{"formula": "Hf4LaBa2TlO12", "sg": "Pm, No. 6", "xc": "DFT-r2SCAN", "net magnetic moment [μB/atom]": 0.00}
{"formula": "Cd2Sb3I", "sg": "C2/c", "xc": "an optimally tuned hybrid (PBE-based)", "tuned share of exact exchange at short range [%]": 25.9, "spread of the Wannier function that it's tuned on [Å²]": 5.50}
{"formula": "Cu6TeS2", "sg": "P1, No. 1", "xc": "r²SCAN+rVV10", "volume [Å³/atom]": 16.2}
{"formula": "Fe4MnSi3", "sg": "Im-3m, No. 229", "case": "neutral Fe vacancy defect, Fe-rich", "xc": "DFT-r2SCAN", "formation energy [eV]": 0.78}
{"formula": "Al5Li3Te8", "sg": "P1, No. 1", "xc": "r²SCAN+rVV10", "net magnetic moment [μB/atom]": 0.00}
{"formula": "BiCs3Se4", "sg": "P212121, No. 19", "xc": "r²SCAN+rVV10", "formation energy [eV/atom]": -1.01}
{"formula": "CaSr2ONH", "sg": "Pnma, No. 62", "xc": "DFT-HSE06", "net magnetic moment [μB/atom]": 0.00}
{"formula": "Mo2WC3", "sg": "P-6m2, No. 187", "xc": "DFT-r2SCAN", "formation energy [eV/atom]": -0.16}
{"formula": "HgK2SiO4", "sg": "I-4, No. 82", "xc": "NEVPT2", "energy of Co²⁺'s ⁴T1(F) band [eV]": 0.85, "energy of Co²⁺'s ⁴T1(P) band [eV]": 2.51}
{"formula": "Nb3CsO6", "sg": "P-62m, No. 189", "xc": "DFT-r2SCAN", "shear modulus [GPa]": 38, "Young's modulus [GPa]": 98}
{"formula": "cubic scandium oxide", "xc": "r²SCAN+rVV10", "net magnetic moment [μB/atom]": 0.00}
{"formula": "OsLa2 (010) surface", "sg": "Pnma, No. 62", "xc": "DFT-r2SCAN", "work function [eV]": 2.60}
{"formula": "Al2IrFe (111) surface", "sg": "Fm-3m, No. 225", "xc": "DFT-r2SCAN", "work function [eV]": 4.23}
{"formula": "SbTe5", "sg": "C2, No. 5", "xc": "r²SCAN+D4", "shear modulus [GPa]": 10, "Young's modulus [GPa]": 26}
{"formula": "AgTa35Te5Se5", "sg": "P4, No. 75", "xc": "r²SCAN+rVV10", "remark": "the magnetic order is undecided", "net magnetic moment [μB/atom]": 0.03}
{"formula": "rhodium sulfate", "sg": "R-3, No. 148", "xc": "r²SCAN+rVV10", "shear modulus [GPa]": 42, "Young's modulus [GPa]": 108}
{"formula": "MnNi2Ga3", "sg": "P-3m1", "xc": "DFT-r2SCAN", "density [g/cm³]": 8.25, "energy above competing phases [meV/atom]": 112, "cohesive energy [eV/atom]": 3.78, "states at Fermi level [per eV per atom]": 0.39}
{"formula": "Ta4CN3", "sg": "R3m, No. 160", "xc": "DFT-r2SCAN", "net magnetic moment [μB/atom]": 0.00}
{"formula": "Pb3Mg3Lu2 (0001) surface", "sg": "P63/mcm, No. 193", "xc": "DFT-r2SCAN", "work function [eV]": 3.25}
{"formula": "Li2HgZnGa2S6", "sg": "C2", "xc": "DFT-HSE06", "volume [Å³/atom]": 20.9}
{"formula": "Ni2Co2Re", "sg": "C2/m, No. 12", "xc": "DFT-r2SCAN", "net magnetic moment [μB/atom]": 0.00}
{"formula": "Na3HgRu4O12", "sg": "R3", "xc": "DFT-r2SCAN", "shear modulus [GPa]": 32, "Young's modulus [GPa]": 85}
{"formula": "NbSb2O5Cl", "sg": "P-1, No. 2", "xc": "r²SCAN+D4", "formation energy [eV/atom]": -1.96}
{"formula": "PdO", "sg": "Fm-3m", "xc": "DFT-r2SCAN", "net magnetic moment [μB/atom]": 0.00}